## Li4RhH5 (space group I4/mmm)
DFT-r2SCAN results
permittivity at 633 nm (ε1): -1.5
permittivity at 633 nm (ε2): 2.2

## Y2Ga2Se (space group R-3m)
DFT-r2SCAN results
nearest neighbours (Ga–Ga): 2.45 Å
nearest neighbours (Y–Ga): 2.95 Å
nearest neighbours (Y–Se): 2.95 Å

## Sr2Mg3GaSn4 (space group P-4m2)
DFT-r2SCAN results
resistivity times mean free path along worst axis: 875 ×10⁻¹⁶ Ω m²

## Mg4AgGa3 (space group Pmma)
DFT-r2SCAN results
wavelength (dip in reflectance): 440 nm
reflectance (dip in reflectance): 71 %

## LaPdCrO6 (space group P-31c)
DFT-r2SCAN results
hole mass (in the ab plane): 11 m_e
hole mass (along c): 2.8 m_e

## CaMg2Zn (space group Cmcm)
DFT-r2SCAN results
volume: 24.2 Å³ per atom

## C32H32Br2N4Pd (space group P-1)
r2SCAN+rVV10 results
hole mass (at 9° from b): 25 m_e
hole mass (at 16° from a): 39 m_e

## Sr3BiMnO6 (space group P21/c)
r2SCAN+U results
energy above hull: 0.0 meV/atom
density: 6.14 g/cm³
formation energy with spin-orbit coupling: -2.515 eV/atom

## WPd12Sn3 (space group P4/mmm)
DFT-r2SCAN results
states at Fermi level with spin-orbit coupling: 0.39 per eV per atom

## BaBiAlSe4 (space group P2_1/m)
r2SCAN+rVV10 results
mean Bader basin volume (Ba): 28.0 Å³
mean Bader basin volume (Bi): 24.1 Å³
mean Bader basin volume (Al): 5.6 Å³
mean Bader basin volume (Se): 35.9 Å³

## K2HoWO4(PO4) (space group Ibca)
DFT-r2SCAN results
formation energy: -2.83 eV per atom

## Tl2VCl5F (space group I4mm)
r2SCAN+U+rVV10 results
energy above hull: 18 meV/atom
density: 4.99 g/cm³
formation energy with spin-orbit coupling: -1.464 eV/atom

## CsTmZnSe3 (space group Cmcm)
r2SCAN+rVV10 results
remark: 4f levels left out
theoretical band gap: 2.59 eV

## barium zirconium selenide (BaZrSe3) (space group C222_1)
r2SCAN+rVV10 results
formation energy: -1.89 eV per atom

## Sr4CaFe2O6S2 (space group P-4m2)
r2SCAN shifted to the HSE06 gap results
onset of direct absorption at 1 per μm: 3.77 eV
theoretical onset above band gap: 0.07 eV
onset of direct absorption at 10 per μm: 3.87 eV
direct absorption at 589 nm: 0.00 per μm
efficiency of an ideal solar cell 0.5 μm thick by direct absorption: 0.4 %

## Sr2CaAu4Al3 (space group P-4m2)
DFT-r2SCAN results
reflectance (450 nm): 61 %
reflectance (550 nm): 66 %
reflectance (633 nm): 72 %
reflectance (650 nm): 72 %